When Fe3N3H2 (Cmcm) is calculated with r2SCAN, the enthalpy of formation is -0.1 eV per atom.
When Ge2WO5 (Immm) is calculated with r2SCAN, the enthalpy of formation is -1.6 eV per atom.
When AlHf2O3 (Cmcm) is calculated with r2SCAN, the enthalpy of formation is -2.9 eV per atom.
We ran r2SCAN on WO3 (P4mm) and found that its enthalpy of formation is -2.3 eV per atom. In the lab, WO3 (monoclinic, P21/c) shows a formation enthalpy of -842.7 kJ/mol (298 K).